Calculated properties

At the r2SCAN level, Pd3Co2AgIn2 (R3m) shows a net magnetization of 0.51 Bohr magnetons per atom.

At the MS1 level, NbV3 (P4/nmm, No. 129) (on the lattice of HfV3) shows a DOS near EF (about ±0.2 eV) of 1.645 states/eV per atom.

According to PBEsol+D3(BJ), HgAl2Po4 (I-4, No. 82) (remark: doubtful: it includes the strain energy of another functional's geometry) has a ΔHf of -0.03 eV/atom.

At the AM05 level, V3Se (I-42m, No. 121) shows a DOS near EF (about ±0.4 eV) of 0.942 states/eV per atom.

According to MACE-MPA-0 (machine-learned potential), Sc3Sb2Te (P-3m1) has a lowest ω_opt(Γ) (< 0 if imaginary) of 84.85 cm^-1.

At the r²SCAN+D3(BJ) level, Ca2Al2Te5 (P-3m1, No. 164) (-0.8% biaxial strain in the (0001) plane) shows a calculated smallest direct gap of 0.893 eV.

At the PBEsol level, Cr2OTeI2 (Pmmn, No. 59) (at 1 GPa) shows a net magnetization of 0.99 Bohr magnetons per atom.

At the HSE12s level, TiNbRu2Co2 (Imm2, No. 44) (+2.25% biaxial strain in the (010) plane, other dimensions held) shows a calculated energy gap of 0.00 eV.

Measurements on TlAgSe (phase not stated) find a formation enthalpy of -75.8 kJ/mol (298 K, EMF). At the rev-vdW-DF2 level, TlAgSe (P4/nmm) shows a ΔHf of -0.23 eV/atom.

At the vdW-DF-cx level, Mg4Pt3In (P4/mmm, No. 123) (remark: doubtful: it includes the strain energy of another functional's geometry) shows a ΔHf of -0.64 eV/atom.

According to HSE06, Mn4C (Pm-3m, No. 221) (remark: doubtful) has a volume per atom of 14.6 Å³/atom.

According to HSE06, HfAg3 (P4/nmm, No. 129) (on the lattice of TiAg3) has a DOS near EF (about ±0.2 eV) of 0.293 states/eV per atom.

According to PBEsol+DMFT, Co2Ni2Cu3 (Imm2) (at 8 GPa) has a calculated energy gap of 0.00 eV.

According to PBEsol+DMFT, CrGa (Pm-3m, No. 221) (-1.6% uniaxial strain along [111]) has a largest long-lived d-shell local moment in the paramagnetic state of 2.802 μB and a largest instantaneous d-shell magnetic moment of 3.241 μB.

According to PBEsol, a 2D form of GeSeTe (-0.5% biaxial strain in its plane) has a lowest ω_opt(Γ) (< 0 if imaginary) of 75.87 cm^-1.

At the PBEsol level, K2CaH4 (I4/mmm) (remark: doubtful) shows a hole effective mass (harmonic mean over directions) of 2.331 m_0.